Computed values

Within PBEsol on HSE06 geometries, a complex of strontium on the zirconium site and tantalum on the zirconium site in monoclinic zirconia (charge -2, spin 1/2, about C1 symmetry, nucleus: Zr with 7 O at 1.99 to 2.32 Å, 3.92 Å from the atom with the most spin) (remark: hardly checked against measurements for such a metal; the isotropic part is numerically unsure by about 3 MHz; the isotropic part lacks core polarization) is found to have a ⁹¹Zr isotropic hyperfine coupling constant of 9.21 MHz.